gaseous MoEt, name: ethylmolybdenum
functional: ωB97X-D3(BJ)
center-to-ligand Mo-C separation: 2.127 angstrom

titanium solute at the Σ7 CSL symmetric tilt boundary (321)[1̄11] in fcc iridium, solute coverage of one atom per 0.83 nm²
functional: GGA-PBEsol
remark: only its sign in r2SCAN was checked against measurements
effect of solute on work of separation, per solute atom, Rice-Wang (positive = cohesion-enhancing, negative = embrittling), ground-state solute site on either fracture surface: -0.33 eV

amorphous indium gallium zinc oxide with an atomic ratio of In:Ga:Zn = 2:1:1, In atom (with a share of the trapped electrons; neighbours O at 2.15, 2.20, 2.31 and 2.42 Å; nearest metal In at 2.81 Å; 1.83 Å from the defect) at an O vacancy (charge 0; the missing O was bonded to 2 In and 2 Zn; nearest metals In at 1.3 Å, In at 1.8 Å, Zn at 2.3 Å, Zn at 2.7 Å and Ga at 3.5 Å)
functional: r²SCAN
remark: such values missed their lab check, which had only other elements; a learned potential made the glass; includes a lasting rearrangement of the glass
¹¹⁵In quadrupolar coupling constant C_Q: -277 MHz
η (EFG): 0.58

underdense amorphous InGaZnO₄ of density 4.75 g/cm³, O atom (bonded to 3 In and 1 Zn at 2.09 to 2.23 Å), melt-quench model no. 2, without defects
functional: r2SCAN with semicore states
remark: such values missed their lab check; a learned potential made the glass
¹⁷O quadrupole coupling constant (C_Q): 3.09 MHz

gaseous HfCl3(acac), name: (acetylacetonato)trichlorohafnium
functional: ωB97M-V//ωB97X-D3(BJ)
C 2p component of the MO emptied upon vertical ionization: 61 %
O 2p component of the MO emptied upon vertical ionization: 29 %
Cl 3p component of the MO emptied upon vertical ionization: 4 %
r_rms (ionized orbital, vertical ionization): 1.9 angstrom

a-SiO₂ (4.1 OH/nm²), MoCl5 adsorbed on a full inhibitor layer of (tert-butyl)(dimethylamino)dimethylsilane (bound by SiMe2(tBu)(NMe2) + H* → SiC6H15* + C2H7N; 2.1 per nm²), less one molecule per cell,, in-plane cell area 1.45 nm²
functional: r2SCAN+rVV10
remark: not checked against measurements; one patch of a glass that a learned potential made; the slab has a lower form
adsorption energy for molecular (undissociated) adsorption, negative if favourable: -0.78 eV

one P atom on free-standing pristine monolayer h-BN, at the transition state for passing through
functional: rev-vdW-DF2 on r2SCAN+rVV10 geometries
remark: bonds of the sheet break open; the guest pulls one of the sheet's atoms from its place
net spin moment: 1 Bohr magnetons

the first intermediate in the aqueous cleavage of the Si-H bond of SiH-H on an edge of a ten-atom cage cut from silicon and capped with H, as on a (100) face (a cluster model of silicon) by OH⁻, 3 further explicit waters, etchant at 1 mol/L, associative path; at this point: adduct
functional: ωB97M-V/SMD//B3LYP-D4
Si-H Wiberg bond order (bond to the leaving group): 0.91
IAO partial charge of the central Si: 0.70 e
net atomic charge of the leaving H from IAO population analysis: -0.16 e
Wiberg bond index of the newly formed Si–O bond: 0.52

isolated neutral Ag–W atom pair, lowest electronic state found, unrestricted calculation
functional: scalar-relativistic r2SCAN
remark: spin-contaminated, so the true ground state's may differ
number of unpaired electrons (nα − nβ) at r = 0.4 Å: 1
number of unpaired electrons (nα − nβ) at r = 0.7 Å: 3

SiGe (F-43m) with N on 3.12% of the Si sites (7.3×10²⁰ cm⁻³), ordered alloy, periodic array of neutral dopants, at the undoped r2SCAN lattice, no spin-orbit coupling
functional: TASK on r2SCAN geometries
remark: not checked against measurements
calculated average in-gap impurity band energy relative to the VBM: 0.62 eV
calculated bottom of the impurity band in the band gap, measured from the valence band maximum: 0.10 eV
calculated top of the impurity band in the band gap, measured from the valence band maximum: 0.78 eV
filling factor of the impurity band within the energy gap: 50 %
fraction of the in-gap impurity band localized on N: 14 %
in-gap IB weight on the NN atoms of N: 37 %

pristine Ru(0001), reaction MoCl5 → MoCl4* + Cl* at a full inhibitor layer of trimethoxy(propyl)silane (bound by Si(nPr)(OMe)3 → SiC6H15O3* + ½ H2; 1.9 per nm²), in-plane cell area 1.57 nm²
functional: rev-vdW-DF2//r2SCAN+rVV10
remark: not checked against measurements; an unconfirmed saddle; the inhibitors move aside, over an unknown barrier
ΔE‡ relative to the separated reactants: -3.61 eV
change in transition-state energy due to the inhibitor (inhibited − uninhibited, most favorable site on each): 1.47 eV

cyclic surface species [CH(SiI₃)CHCHCHCH] on the Si termination of Mo₃Si(110)
functional: optB88-vdW//rev-vdW-DF2
remark: the same calculation in rev-vdW-DF2 missed its lab check
ΔE_ads (negative for stable adsorption): -2.37 eV
formation energy ΔEf with respect to gaseous HI, SiH₄, CH₄ and H₂: 1.34 eV